Simulation summary

formula  symmetry  system  functional  magnetization M [μB per atom]
Sn2Mn  I4/mcm  -  LAK  0.9
Ni3CoHf2Si4  C222  under biaxial strain of -0.75% in the (001) plane  PBE  0.1